First-principles data

We ran DFT-r2SCAN on wurtzite-stannite Cu₂ZnSiSe₄ and found that its highest zone-centre vibration of the computed cell is 413.4 cm⁻¹.